compound	symmetry	system	functional	remark	result
Lu2AlSi2	#71	relaxed using the r2SCAN functional, a the shortest axis and c the longest	DFT (PBEsol)	-	ballistic-limit conductance per cross-sectional area, current crossing the (111) plane 0.527 ×10¹⁵ S/m²
CaNi2Ge2	#139	relaxed using the r2SCAN functional	HSE06 hybrid DFT	-	ballistic-limit conductance per cross-sectional area, current crossing the (001) plane 0.671 ×10¹⁵ S/m²; ballistic-limit conductance per cross-sectional area, current crossing the (100) plane 0.800 ×10¹⁵ S/m²; ballistic-limit conductance per cross-sectional area, current crossing the (110) plane 0.775 ×10¹⁵ S/m²; ballistic-limit conductance per cross-sectional area, current crossing the (101) plane 0.806 ×10¹⁵ S/m²; ballistic-limit conductance per cross-sectional area, current crossing the (111) plane 0.784 ×10¹⁵ S/m²
YPdZn	#62	DFT-r2SCAN optimised structure, b0 < a0 < c0	DFT (PBEsol)	-	ballistic-limit conductance per cross-sectional area, current crossing the (111) plane 0.563 ×10¹⁵ S/m²
K2Cu5Te5	#63	relaxed using the r2SCAN functional, a the shortest axis and c the longest	r²SCAN+SOC	without dispersion, so weakly bound layers or chains may lie too far apart	ballistic-limit conductance per cross-sectional area, current crossing the (001) plane 0.0485 ×10¹⁵ S/m²; ballistic-limit conductance per cross-sectional area, current crossing the (100) plane 0.275 ×10¹⁵ S/m²; ballistic-limit conductance per cross-sectional area, current crossing the (010) plane 0.0150 ×10¹⁵ S/m²; ballistic-limit conductance per cross-sectional area, current crossing the (110) plane 0.267 ×10¹⁵ S/m²; ballistic-limit conductance per cross-sectional area, current crossing the (101) plane 0.270 ×10¹⁵ S/m²; ballistic-limit conductance per cross-sectional area, current crossing the (011) plane 0.0345 ×10¹⁵ S/m²
La2CuGe6	#38	DFT-r2SCAN optimised structure, b0 < a0 < c0	LAK	-	ballistic-limit conductance per cross-sectional area, current crossing the (001) plane 0.179 ×10¹⁵ S/m²; ballistic-limit conductance per cross-sectional area, current crossing the (100) plane 0.316 ×10¹⁵ S/m²; ballistic-limit conductance per cross-sectional area, current crossing the (010) plane 0.346 ×10¹⁵ S/m²; ballistic-limit conductance per cross-sectional area, current crossing the (110) plane 0.311 ×10¹⁵ S/m²; ballistic-limit conductance per cross-sectional area, current crossing the (101) plane 0.314 ×10¹⁵ S/m²; ballistic-limit conductance per cross-sectional area, current crossing the (011) plane 0.343 ×10¹⁵ S/m²
GeP3	#166	relaxed using the r2SCAN functional	HSE06 hybrid DFT	-	ballistic-limit conductance per cross-sectional area, current crossing the (0001) plane 0.401 ×10¹⁵ S/m²; ballistic-limit conductance per cross-sectional area, current crossing the (10-10) plane 0.289 ×10¹⁵ S/m²; ballistic-limit conductance per cross-sectional area, current crossing the (11-20) plane 0.298 ×10¹⁵ S/m²; ballistic-limit conductance per cross-sectional area, current crossing the (10-11) plane 0.324 ×10¹⁵ S/m²
SnP	I4mm	r2SCAN structure	r²SCAN+SOC	-	ballistic-limit conductance per cross-sectional area, current crossing the (001) plane 0.219 ×10¹⁵ S/m²; ballistic-limit conductance per cross-sectional area, current crossing the (100) plane 0.775 ×10¹⁵ S/m²; ballistic-limit conductance per cross-sectional area, current crossing the (110) plane 0.671 ×10¹⁵ S/m²; ballistic-limit conductance per cross-sectional area, current crossing the (101) plane 0.660 ×10¹⁵ S/m²; ballistic-limit conductance per cross-sectional area, current crossing the (111) plane 0.626 ×10¹⁵ S/m²
AuPb3	#121	relaxed using the r2SCAN functional	r²SCAN+SOC	-	ballistic-limit conductance per cross-sectional area, current crossing the (001) plane 0.341 ×10¹⁵ S/m²; ballistic-limit conductance per cross-sectional area, current crossing the (100) plane 0.236 ×10¹⁵ S/m²; ballistic-limit conductance per cross-sectional area, current crossing the (110) plane 0.230 ×10¹⁵ S/m²; ballistic-limit conductance per cross-sectional area, current crossing the (101) plane 0.327 ×10¹⁵ S/m²; ballistic-limit conductance per cross-sectional area, current crossing the (111) plane 0.314 ×10¹⁵ S/m²
SrNi2P4	#70	relaxed using the r2SCAN functional, a the shortest axis and c the longest	HSE06 hybrid DFT	-	ballistic-limit conductance per cross-sectional area, current crossing the (111) plane 0.270 ×10¹⁵ S/m²
cubic perovskite CsHgCl3	-	relaxed using the r2SCAN functional	DFT (PBEsol)	without dispersion, so weakly bound layers or chains may lie too far apart; its Fermi surface is small, so slight doping could change this greatly; it has a gap, or nearly one, in some functional, so may be no metal	ballistic-limit conductance per cross-sectional area, current crossing the (001) plane 0.0450 ×10¹⁵ S/m²; ballistic-limit conductance per cross-sectional area, current crossing the (110) plane 0.0507 ×10¹⁵ S/m²; ballistic-limit conductance per cross-sectional area, current crossing the (111) plane 0.0513 ×10¹⁵ S/m²
SrSn	#63	r2SCAN-relaxed structure, c < a < b	HSE06 hybrid DFT	-	ballistic-limit conductance per cross-sectional area, current crossing the (001) plane 0.220 ×10¹⁵ S/m²; ballistic-limit conductance per cross-sectional area, current crossing the (100) plane 0.171 ×10¹⁵ S/m²; ballistic-limit conductance per cross-sectional area, current crossing the (010) plane 0.112 ×10¹⁵ S/m²; ballistic-limit conductance per cross-sectional area, current crossing the (110) plane 0.170 ×10¹⁵ S/m²; ballistic-limit conductance per cross-sectional area, current crossing the (101) plane 0.206 ×10¹⁵ S/m²; ballistic-limit conductance per cross-sectional area, current crossing the (011) plane 0.210 ×10¹⁵ S/m²
CaPtSi	Pnma	r2SCAN structure, axes b < a < c	r²SCAN+SOC	-	ballistic-limit conductance per cross-sectional area, current crossing the (001) plane 0.342 ×10¹⁵ S/m²; ballistic-limit conductance per cross-sectional area, current crossing the (100) plane 0.338 ×10¹⁵ S/m²; ballistic-limit conductance per cross-sectional area, current crossing the (010) plane 0.538 ×10¹⁵ S/m²; ballistic-limit conductance per cross-sectional area, current crossing the (110) plane 0.494 ×10¹⁵ S/m²; ballistic-limit conductance per cross-sectional area, current crossing the (101) plane 0.365 ×10¹⁵ S/m²; ballistic-limit conductance per cross-sectional area, current crossing the (011) plane 0.506 ×10¹⁵ S/m²
K3Hg11	Immm	r2SCAN structure, axes a < b < c	HSE06 hybrid DFT	-	ballistic-limit conductance per cross-sectional area, current crossing the (111) plane 0.275 ×10¹⁵ S/m²
Ti2PbC	P63/mmc	r2SCAN structure	HSE06 hybrid DFT	-	ballistic-limit conductance per cross-sectional area, current crossing the (0001) plane 0.279 ×10¹⁵ S/m²; ballistic-limit conductance per cross-sectional area, current crossing the (10-10) plane 0.698 ×10¹⁵ S/m²; ballistic-limit conductance per cross-sectional area, current crossing the (11-20) plane 0.695 ×10¹⁵ S/m²; ballistic-limit conductance per cross-sectional area, current crossing the (10-11) plane 0.692 ×10¹⁵ S/m²
B33 ZrAl	-	r²SCAN geometry, a < c < b setting	LAK	-	ballistic-limit conductance per cross-sectional area, current crossing the (111) plane 0.699 ×10¹⁵ S/m²
LuNiSn	#62	DFT-r2SCAN optimised structure, b0 < a0 < c0	r2SCAN meta-GGA	-	ballistic-limit conductance per cross-sectional area, current crossing the (111) plane 0.482 ×10¹⁵ S/m²
SrNiSi3	#107	relaxed using the r2SCAN functional	HSE06 hybrid DFT	-	ballistic-limit conductance per cross-sectional area, current crossing the (001) plane 0.341 ×10¹⁵ S/m²; ballistic-limit conductance per cross-sectional area, current crossing the (100) plane 0.527 ×10¹⁵ S/m²; ballistic-limit conductance per cross-sectional area, current crossing the (110) plane 0.544 ×10¹⁵ S/m²; ballistic-limit conductance per cross-sectional area, current crossing the (101) plane 0.513 ×10¹⁵ S/m²; ballistic-limit conductance per cross-sectional area, current crossing the (111) plane 0.535 ×10¹⁵ S/m²
MgAlSi	#62	DFT-r2SCAN optimised structure, b0 < a0 < c0	DFT (PBEsol)	-	ballistic-limit conductance per cross-sectional area, current crossing the (001) plane 0.591 ×10¹⁵ S/m²; ballistic-limit conductance per cross-sectional area, current crossing the (100) plane 0.317 ×10¹⁵ S/m²; ballistic-limit conductance per cross-sectional area, current crossing the (010) plane 0.677 ×10¹⁵ S/m²; ballistic-limit conductance per cross-sectional area, current crossing the (110) plane 0.605 ×10¹⁵ S/m²; ballistic-limit conductance per cross-sectional area, current crossing the (101) plane 0.444 ×10¹⁵ S/m²; ballistic-limit conductance per cross-sectional area, current crossing the (011) plane 0.647 ×10¹⁵ S/m²
FeB-type TiB	-	-	HSE06 hybrid DFT	not checked against measurements	ballistic-limit conductance per cross-sectional area, current crossing the (001) plane 0.530 ×10¹⁵ S/m²; ballistic-limit conductance per cross-sectional area, current crossing the (100) plane 0.480 ×10¹⁵ S/m²; ballistic-limit conductance per cross-sectional area, current crossing the (010) plane 1.03 ×10¹⁵ S/m²; ballistic-limit conductance per cross-sectional area, current crossing the (110) plane 0.940 ×10¹⁵ S/m²; ballistic-limit conductance per cross-sectional area, current crossing the (101) plane 0.506 ×10¹⁵ S/m²; ballistic-limit conductance per cross-sectional area, current crossing the (011) plane 0.893 ×10¹⁵ S/m²
BaPd2As2	P4/mmm	r2SCAN structure	r2SCAN meta-GGA	-	ballistic-limit conductance per cross-sectional area, current crossing the (001) plane 0.265 ×10¹⁵ S/m²; ballistic-limit conductance per cross-sectional area, current crossing the (100) plane 0.322 ×10¹⁵ S/m²; ballistic-limit conductance per cross-sectional area, current crossing the (110) plane 0.395 ×10¹⁵ S/m²; ballistic-limit conductance per cross-sectional area, current crossing the (101) plane 0.329 ×10¹⁵ S/m²; ballistic-limit conductance per cross-sectional area, current crossing the (111) plane 0.370 ×10¹⁵ S/m²
NbIr	#51	-	LAK	not checked against measurements; the lattice has imaginary phonons at 295 K in one or more functionals	ballistic-limit conductance per cross-sectional area, current crossing the (111) plane 0.985 ×10¹⁵ S/m²; mean ballistic G/A, averaged over all planes 0.887 ×10¹⁵ S/m²
Hf3Si2	#127	relaxed using the r2SCAN functional	DFT (PBEsol)	-	ballistic-limit conductance per cross-sectional area, current crossing the (001) plane 0.620 ×10¹⁵ S/m²; ballistic-limit conductance per cross-sectional area, current crossing the (100) plane 0.502 ×10¹⁵ S/m²; ballistic-limit conductance per cross-sectional area, current crossing the (110) plane 0.489 ×10¹⁵ S/m²; ballistic-limit conductance per cross-sectional area, current crossing the (101) plane 0.599 ×10¹⁵ S/m²; ballistic-limit conductance per cross-sectional area, current crossing the (111) plane 0.584 ×10¹⁵ S/m²
pyrite CuS2	-	relaxed using the r2SCAN functional	HSE06 hybrid DFT	-	ballistic-limit conductance per cross-sectional area, current crossing the (001) plane 0.540 ×10¹⁵ S/m²; ballistic-limit conductance per cross-sectional area, current crossing the (110) plane 0.580 ×10¹⁵ S/m²; ballistic-limit conductance per cross-sectional area, current crossing the (111) plane 0.607 ×10¹⁵ S/m²
SrCd2	#74	relaxed using the r2SCAN functional, a the shortest axis and c the longest	r²SCAN+SOC	-	ballistic-limit conductance per cross-sectional area, current crossing the (001) plane 0.347 ×10¹⁵ S/m²; ballistic-limit conductance per cross-sectional area, current crossing the (100) plane 0.364 ×10¹⁵ S/m²; ballistic-limit conductance per cross-sectional area, current crossing the (010) plane 0.338 ×10¹⁵ S/m²; ballistic-limit conductance per cross-sectional area, current crossing the (110) plane 0.357 ×10¹⁵ S/m²; ballistic-limit conductance per cross-sectional area, current crossing the (101) plane 0.368 ×10¹⁵ S/m²; ballistic-limit conductance per cross-sectional area, current crossing the (011) plane 0.347 ×10¹⁵ S/m²